Simulation summary

* cubic BAs (F-43m), C on As's site, charge -1, Td symmetry, atom: the defect's C, with 4 B as neighbours: DFT (r2SCAN) Einstein frequency along the stiffest axis (all other atoms fixed) 644 cm-1, single-atom vibrational frequency along the axis of intermediate stiffness with all other atoms frozen 644 cm-1, Einstein-oscillator wavenumber ν̃_E for one atom vibrating along its axis of smallest force constant in an otherwise rigid lattice 644 cm-1